Crystal  Space group  Functional  Density of states within about 0.2 eV of the Fermi energy [states/eV per atom]  Average electron speed at the Fermi level [10⁵ m/s]
ZrW  No. 65  DFT-LDA  1.144  5.430